Computed values

## barium bismuth oxide (Ba5Bi6O18) (space group C2/m, #12)
DFT-r2SCAN results
magnetization M: 0.00 μB/atom

## Pd5As2Se8 (space group C2/c, #15)
r2SCAN+rVV10 results
magnetization M: 0.00 μB/atom

## Ba4ZnGa12Ge4P6 (space group I-43m), temperature: 600, bands: hse06, carriers: electrons, doping: 19
AMSET without the carriers' screening of phonons (r2SCAN's bands fitted to HSE06's, with spin-orbit coupling) results
thermoelectric power from AMSET for 10¹⁹ electrons/cm³ at 600 K: -421 μV K⁻¹
maximum n-type power factor at 600 K (AMSET): 28.1 μW/(cm K²)
(S²σ)_max along the best-performing axis (n-type, T = 600 K, AMSET): 28.1 μW/(cm K²)
AMSET n-type PF_best/PF_worst at 600 K and the optimal doping for the best axis: 1.0
ZT at optimal n-type doping (T = 600 K, assumed κ_L): 0.99

## K2MgZnH2F4 (space group I4/mmm, #139)
r2SCAN+rVV10 results
crystal density: 3.20 g/cc
cohesive energy (E_coh): 3.64 eV atom⁻¹

## titanium tin oxide (TiSnO4) (space group P-42_1m, #113)
DFT-HSE06 results
ΔH_f: -2.40 eV atom⁻¹

## bismuth pyrotitanate (space group P3_1, #144)
r2SCAN with spin-orbit coupling results
r2SCAN spin splitting at the valence band maximum: 13 meV
coefficient of the k-linear term in the valence-band-edge spin splitting calculated with r2SCAN: 0.05 eV Å
relative weight of the Rashba component in the r2SCAN valence-band-edge spin texture: 4 %
fraction of the valence-band-edge spin texture along a single axis (r2SCAN): 59 %
r2SCAN overall share of valence-band-edge spins along a single axis: 38 %

## silver zinc gallium selenide (AgZn2GaSe4) (space group I-42m, #121), carriers: electrons
a thermal average over PBEsol's bands (fitted to HSE06's) results
electron conductivity mass m*_c from the HSE06 band structure: 0.136 m_0

## scandium hafnium tantalum nitride (Sc8Hf3TaN12) (space group C2, #5)
DFT-r2SCAN results
G: 184 GPa
Young modulus: 439 GPa

## WRuB6 (space group Imm2)
DFT-r2SCAN results
bulk modulus: 303 GPa

## calcium tin telluride (Ca4SnTe5) (space group R-3m, #166), (10-14) facet
r2SCAN+rVV10 results
E_surf: 0.57 J m⁻²

## calcium zinc oxide (CaZnO2) (space group R-3m, #166)
DFT-HSE06 results
calculated energy gap: 4.47 eV

## HfSn(BO3)2 (space group P-1, #2)
DFT-r2SCAN results
G: 39 GPa
Young modulus: 97 GPa

## potassium hydride (K2H) (space group P-3m1, #164)
DFT-r2SCAN results
crystal density: 1.17 g/cc
energy relative to competing phases: 78 meV atom⁻¹
cohesive energy (E_coh): 1.46 eV atom⁻¹
N(E_F): 0.27 per eV per atom

## ScZr2Rh2PtIn3(111) (space group Amm2, #38)
DFT (LDA) results
E_surf: 1.63 J m⁻²

## BaCN2 (space group Pnma)
DFT-r2SCAN results
high-frequency dielectric constant ε_∞ (r2SCAN): 3.23

## RaAg (space group Cmcm)
anisotropic Eliashberg theory in r2SCAN results
anisotropic Eliashberg T_c (r2SCAN): 0.0 K